{"formula": "one S atom on freestanding h-BN monolayer with a Stone–Thrower–Wales defect", "case": "the relaxed defect's two sides differ, and one is called the upper, at its deepest site", "xc": "HSE06-D3(BJ) on r2SCAN+rVV10 geometries", "remark": "bonds of the sheet break open; new bonds form within the sheet; the atom heals the defect", "calculated gap between the filled and empty levels at Γ (in a periodic sheet of 72 atoms) [eV]": 4.45}